First-principles data

ceria (CeO2) (space group Fm-3m), Rh on Ce's site
functional: r2SCAN meta-GGA
distance from the Rh atom to its nearest neighbour, O (charge -3): 2.00 Å
displacement of the Rh atom from the lattice site (charge -3): 1.28 Å

hafnia (space group #137), Rh on the Hf site
functional: r2SCAN meta-GGA
distance from the Rh atom to its nearest neighbour, O (charge -3): 2.02 Å
displacement of the Rh atom from the lattice site (charge -3): 1.16 Å

rutile GeO2 (space group P42/mnm), Rh on Ge's site
functional: DD-RSH-CAM
distance from the Rh atom to its nearest neighbour, O (charge +1): 1.90 Å
displacement of the Rh atom from the lattice site (charge +1): 0.00 Å
distance from the Rh atom to its nearest neighbour, O (charge 0): 1.93 Å
displacement of the Rh atom from the lattice site (charge 0): 0.00 Å
distance from the Rh atom to its nearest neighbour, O (charge -1): 1.98 Å
displacement of the Rh atom from the lattice site (charge -1): 0.00 Å

wurtzite BeO (space group P63mc), Rh on Be's site
functional: HSE06 hybrid DFT
distance from the Rh atom to its nearest neighbour, O (charge +3): 1.80 Å
displacement of the Rh atom from the lattice site (charge +3): 0.27 Å
distance from the Rh atom to its nearest neighbour, O (charge +2): 1.87 Å
displacement of the Rh atom from the lattice site (charge +2): 0.29 Å
distance from the Rh atom to its nearest neighbour, O (charge +1): 1.94 Å
displacement of the Rh atom from the lattice site (charge +1): 0.26 Å